Simulation summary

* Sc₃Fe₇Ga₂ in No. 166: r²SCAN saturation magnetisation μ_0M_s 0.86 T, P(EF) -26 %